Computed values

* CH2CHCH adsorbed on Pt(111): rev-vdW-DF2 minimum adsorbate–surface C–Pt distance 2.03 Å, r(C–H) within the adsorbate 1.10 Å, maximum C–C bond distance in the adsorbate 1.50 Å